DFT results

Calculations on In8Sn (space group I4/mmm, #139) with r²SCAN yield a cell volume per atom of 27 Å3/atom. With HISS, we obtain for the AlB5N6 (100) surface (space group C2, #5) (11.9 Å film) an electron affinity of 4.0 eV. Calculations on a neutral iridium interstitial (Ir(i)) in Y2IrNi3As4 (space group P-4m2, #115) (30-atom cell) with mBEEF (remark: doubtful: a label or description may not fit the structure that was computed) yield a mean density of states in a window of roughly ±0.4 eV centred on EF of 0.431 states/eV per atom. With BEEF-vdW, we obtain for the La6Sn3O2 (101) surface (space group I4/mmm, #139) (14.3 Å film) (remark: doubtful: it includes the strain energy of another functional's geometry) an E_surf of 0.8 J/m². With r2SCAN+SOC, we obtain for Cu2C3S3 (space group P-1) a mean density of states in a window of roughly ±0.4 eV centred on EF of 0.199 states/eV per atom. With LDA, we obtain for the Zr2CoGa (010) surface (space group P2_1/m, #11) (7.5 Å film) a vacuum work function of 4.1 eV. With r2SCAN+SOC, we obtain for the Sr2PtZn (010) surface (space group P2_1/m, #11) (8.8 Å film) a mean density of states in a window of roughly ±0.2 eV centred on EF of 0.422 states/eV per atom. With r2SCAN+D3(BJ), we obtain for Lu5SbTeO12 (space group P1, #1) a ΔHf of -3.1 eV atom⁻¹. With HSE03, we obtain for the Pb2CdSn2S5 (11-20) surface (space group R-3m, #166) (4.1 Å film) a computed E_gap of 2.1 eV. Calculations on Cd substituting for Mg in MgPt2Ga (space group I4/mmm) (1 in 8) with r2SCAN+D3(BJ) yield a mean density of states in a window of roughly ±0.4 eV centred on EF of 0.238 states/eV per atom. With r²SCAN, we obtain for a neutral Cl interstitial in KLiPdCl6 (space group P312) (27-atom cell) a maximum atomic displacement in the host lattice of 0.166 Å. With GGA-PBEsol, we obtain for an indium-on-niobium substitution (In(Nb)) in Nb3Te4 (space group P6_3/m, #176) (1 in 18) (remark: doubtful: this method may have relaxed the cell to another structure than the given one) a substitution energy of 2.2 eV.